At the r2SCAN on HSE06 geometries level, Mo on C's site in C [Fd-3m] (charge +1, spin 1/2, about C2v symmetry, nucleus: C with 4 C at 1.50 to 1.56 Å, 2.57 Å from the atom with the most spin, mean of 4 alike) (remark: in a test radical the isotropic part was over 25% off the all-electron value) shows an isotropic ¹³C hyperfine coupling constant of 31.7 MHz and a ¹³C anisotropic hyperfine parameter b (A∥ = a + 2b) of 2.59 MHz. According to DD-PBE0 on HSE06 geometries, Ti on Si's site next to interstitial H in 4H-SiC [P63mc] (4H polytype, charge 0, spin 1/2, on the quasi-cubic site of Si, about Cs symmetry, nucleus: C with 3 Si at 1.84 Å and 1 Ti at 2.09 Å, 2.09 Å from the atom with the most spin) (remark: this charge is never the stable one) has an isotropic ¹³C hyperfine coupling constant of -9.04 MHz, a ¹³C anisotropic hyperfine parameter b (A∥ = a + 2b) of 2.55 MHz and a Voronoi atomic spin population ρ of 0.025 electrons.